DFT results

Crystal, Space group, Case, Theory, Remark, Result
Na3Ba3AsSb2, P-62m, "neutral Sb-site vacancy (V_Sb), 27-atom cell, chemical potentials of the pure elements", r2SCAN, -, formation energy 4.24 eV
ScNi2Al2, P4/nmm, "(1 0 0) face, 5.7 Å thick film", HSE12s, -, calculated band gap 0.00 eV
Ti3Fe5RuGe3, Imm2, -, PET-OMat-S+D3(BJ) (machine-learned potential), -, elastic Debye temperature 571.9 K
WTi2O6, P-31m, "(10-10) face, 4.3 Å thick film", HSE06, doubtful: it includes the strain energy of another functional's geometry, surface energy 1.44 J/m2